Hf2HgN (P63/mmc) was studied in LDA+SOC (remark: doubtful: it includes the strain energy of another functional's geometry), where its ΔH$_{f}$ equals -1.29 eV/atom.